DFT results

Mg3Zn2S3Se2 (R3m) (at 2 GPa) was studied in r2SCAN meta-GGA, where its computed E_g^dir equals 2.762 eV.
Within PET-MAD-S 1.6 (machine-learned potential), VTaP2 (Imm2) is found to have a B_0 of 180 GPa.
Within HSE12s+SOC, CaY2Pt3 (P4/mmm) is found to have a DOS near E_F (about ±0.2 eV) of 0.440 states/eV per atom.
Within DFT (PBEsol), YNiB2 (Amm2) (at 6 gigapascals) is found to have a frequency of the lowest Γ-point optical mode (negative values denote imaginary frequencies) of 154.5 1/cm.